[LDA] PtCu3 (space group No. 221), -1% biaxial strain in the (110) plane: density of states within about 0.2 eV of the Fermi level = 0.458 states/eV per atom
[r²SCAN] Ru5Au (space group P4/mmm): density of states within about 0.2 eV of the Fermi level = 1.065 states/eV per atom, shear modulus (Hill average) = 138.1 GPa, Young's modulus (Hill average) = 355.3 GPa, elastic constant C11 = 525.6 GPa, elastic constant C12 = 117.3 GPa, elastic constant C13 = 206.2 GPa